Computed values

Within PBEsol on r2SCAN geometries, Ti in solid solution in dipalladium silicide (Pd2Si) in P-62m, hexagonal (chemical potentials bounded by the elemental phases or spontaneous vacancy formation, competing compounds not considered) (remark: the same calculation in r2SCAN missed its lab check) is found to have an equilibrium activation energy of diffusion by Pd vacancies, from its most stable site (Pd-rich) of 4.81 eV and an equilibrium activation energy of diffusion by Pd vacancies, from its most stable site (Si-rich) of 1.99 eV.